Q: What does HSE06 hybrid DFT give for hydrogen at an interfacial interstitial position in the NiSi(101)/Si(111) contact (1.95×10¹⁴ per cm²) (remark: an idealized interface; the same calculation in r2SCAN failed its lab check)?
A: The energy of segregation from the silicon interior to the interface is -1.81 eV, the interfacial segregation energy relative to bulk NiSi is -0.96 eV, the relative solute energy in bulk NiSi (solute in bulk Si taken as zero) is -0.85 eV and the n-SBH shift relative to the undoped interface is 0.30 eV.

Task: estimate the HSE06 hybrid DFT result for As in place of Si at the interface of CoSi2(111) on Si(111), type B (1.95×10¹⁴ per cm²) (remark: the contact is strongly strained; an idealized interface; the same calculation in r2SCAN failed its lab check).
Answer: energy of segregation from the silicon interior to the interface -0.83 eV, interfacial segregation energy relative to bulk CoSi$_{2}$ -0.81 eV and relative solute energy in bulk CoSi$_{2}$ (solute in bulk Si taken as zero) -0.02 eV

Task: estimate the r2SCAN meta-GGA result for B substituting for Ga at the InAs/GaSb(001) heterointerface (0.66×10¹⁴ per cm²).
Answer: interfacial segregation energy relative to bulk GaSb 0.00 eV and change in band lineup (InAs minus GaSb) 0.00 eV

Task: estimate the r2SCAN meta-GGA result for Sn substituting for Si at the C54-TiSi$_{2}$(111)/Si(001) interface (0.56×10¹⁴ per cm²) (remark: an idealized interface; this method failed its lab check).
Answer: energy of segregation from the silicon interior to the interface -0.45 eV, segregation energy referenced to the C54-TiSi$_{2}$ interior (negative favours the interface) -1.28 eV and n-SBH shift relative to the undoped interface -0.01 eV

Task: estimate the r2SCAN meta-GGA result for Ag(111)/Si(111) interface with As on the Si site (0.65×10¹⁴ per cm²) (remark: the reference site may not be converged; an idealized interface; this method failed its lab check).
Answer: energy of segregation from the silicon interior to the interface -0.84 eV

Q: What does HSE06 hybrid DFT give for cadmium sitting on gallium or indium sites where the In$_{0.25}$Ga$_{0.75}$As layer meets the underlying GaAs(001) (1.56×10¹⁴ per cm²)?
A: The interfacial segregation energy relative to bulk GaAs is -0.23 eV, the interfacial segregation energy relative to bulk In$_{0.25}$Ga$_{0.75}$As is 0.06 eV and the partitioning energy (bulk In$_{0.25}$Ga$_{0.75}$As minus bulk GaAs) is -0.28 eV.

Task: estimate the r2SCAN meta-GGA result for sulfur sitting on arsenic or phosphorus sites where the In$_{0.5}$Ga$_{0.5}$P layer meets the underlying GaAs(001) (0.78×10¹⁴ per cm²).
Answer: interfacial segregation energy relative to bulk GaAs -0.20 eV and interfacial segregation energy relative to bulk In$_{0.5}$Ga$_{0.5}$P 0.01 eV

Task: estimate the HSE06 hybrid DFT result for Pt substituting for Ni at the NiSi$_{0.5}$Ge$_{0.5}$(010)/Si$_{0.5}$Ge$_{0.5}$(001) interface (1.62×10¹⁴ per cm²) (remark: an idealized interface; the same calculation in r2SCAN failed its lab check).
Answer: interfacial segregation energy relative to bulk NiSi$_{0.5}$Ge$_{0.5}$ -0.38 eV and n-SBH shift relative to the undoped interface -0.02 eV

Task: estimate the r2SCAN meta-GGA result for Er$_{3}$Si$_{5}$(0001)/Si(111) interface with Sb substituted for Si (1.3×10¹⁴ per cm²) (remark: a lone dopant may differ; an idealized interface; this method failed its lab check).
Answer: energy of segregation from the silicon interior to the interface -0.76 eV, interfacial segregation energy relative to bulk Er$_{3}$Si$_{5}$ 0.45 eV and relative solute energy in bulk Er$_{3}$Si$_{5}$ (solute in bulk Si taken as zero) -1.21 eV

Task: estimate the HSE06 hybrid DFT result for ZrSi$_{2}$(010)/Si(001) interface with Ge substituted for Si (1.69×10¹⁴ per cm²) (remark: the contact is strongly strained; an idealized interface; the same calculation in r2SCAN failed its lab check).
Answer: energy of segregation from the silicon interior to the interface -0.11 eV, interfacial segregation energy relative to bulk ZrSi$_{2}$ 0.00 eV and relative solute energy in bulk ZrSi$_{2}$ (solute in bulk Si taken as zero) -0.11 eV

Task: estimate the r2SCAN meta-GGA result for NiSi(100)/Si(111) interface with Te substituted for Si (0.65×10¹⁴ per cm²) (remark: the contact is strongly strained; the reference site may not be converged; an idealized interface; this method failed its lab check).
Answer: energy of segregation from the silicon interior to the interface -1.47 eV and interfacial segregation energy relative to bulk NiSi -1.31 eV

Task: estimate the r2SCAN meta-GGA result for Be replacing Ge or Si at the interface between Si$_{0.75}$Ge$_{0.25}$ and the Si(110) substrate (1.19×10¹⁴ per cm²) (remark: the alloy is an ordered stand-in).
Answer: energy of segregation from the silicon interior to the interface -0.27 eV, interfacial segregation energy relative to bulk Si$_{0.75}$Ge$_{0.25}$ 0.04 eV and relative solute energy in bulk Si$_{0.75}$Ge$_{0.25}$ (solute in bulk Si taken as zero) -0.31 eV